First-principles data

1. magnesium oxide (Fm-3m, No. 225), V_O defect, charge +1, spin 1/2, about Oh symmetry, nucleus: Mg with 5 O at 2.01 to 2.09 Å, with the most spin, mean of 6 alike: DD-PBE0 on HSE06 geometries ²⁵Mg NQCC 5.94 MHz, integrated spin magnetization in the atom's Voronoi volume 0.125 electrons